Simulation summary

formula & symmetry & case & method & remark & result \\
\hline
Ta14Re2PdSe2 & I4/mmm & - & r2SCAN+rVV10 & - & lowest plasma frequency of any direction 1.51 eV; highest plasma frequency of any direction 5.14 eV; root-mean-square Fermi velocity 5.21 10⁵ m/s; resistivity times mean free path 14.6 10⁻¹⁶ Ω m²; resistivity times mean free path, along the best axis 10.1 10⁻¹⁶ Ω m²; resistivity times mean free path, along the worst axis 129.4 10⁻¹⁶ Ω m² \\
Cs2AuSn & I-42m & - & r2SCAN meta-GGA & - & net magnetic moment 0.0 μB/atom \\
Rb2PdC2 & P-3m1 & compare: mixture & RPBE against the same mixture & - & energy in RPBE above the mixture of its competing phases 18 meV per atom \\
La$_{2}$Lu$_{2}$Hf$_{3}$O$_{12}$ & P$\bar{1}$, #2 & - & GGA-PBE & - & formation energy -3.5 eV/atom \\
Cs$_{2}$Ag$_{2}$ZrTe$_{4}$ & C222, #21 & - & HSE06 hybrid DFT & - & calculated band gap 2.1 eV \\
LiZrPtTl & F$\bar{4}$3m, #216 & - & r2SCAN+rVV10 & - & volume 17 Å³/atom \\
CsCrBr$_{2}$Cl & P4/mbm, #127 & - & r2SCAN+U+rVV10 & - & formation energy -1.6 eV/atom \\
(PCl$_{4}$)(ICl$_{2}$) & P$\bar{4}$2$_{1}$m, #113 & - & r2SCAN+D4 & - & formation energy -0.7 eV/atom \\
vanadium(III) oxyfluoride & Pnma, #62 & - & r2SCAN+U & - & formation energy -2.8 eV/atom \\
Ta$_{2}$NbAu & P4$_{2}$/mmc, #131 & - & r2SCAN meta-GGA & - & volume 18 Å³/atom \\
Ca$_{4}$Mn$_{3}$SnO$_{12}$ & P2$_{1}$/c, #14 & - & r2SCAN+U & the magnetic order is undecided & net magnetic moment 0.1 μB/atom \\
LiSrP & P-6m2 & - & HSE06 hybrid DFT & - & formation energy -1.0 eV/atom \\